Simulation summary

Ga4SnSb2Te (space group I-42m), (102) surface by r2SCAN => surface formation energy 0.55 J/m²
(11-20)-oriented trigonal ordered Cd0.2Zn0.8Te surface (space group P3m1) by r²SCAN+rVV10 => surface formation energy 0.36 J/m²
PdTiF6 (space group R-3), (01-12) surface by r2SCAN => surface formation energy 0.38 J/m²
B2 NiSi (space group Pm-3m), (110) surface, no spin by r2SCAN => surface formation energy 0.53 J/m²
LiRhHfO4 (space group Imma), (001) surface by r2SCAN (remark: may be polar) => surface formation energy 1.43 J/m²
(112)-oriented monoclinic La2CoMnO6 surface (space group C2/m) by r2SCAN => surface formation energy 1.22 J/m²
Fe2Co4GaSi (space group R-3m), (11-20) surface by r2SCAN => surface formation energy 2.37 J/m²
(010)-oriented orthorhombic Co3Ga2Ge surface (space group Cmmm) by r2SCAN => surface formation energy 1.42 J/m²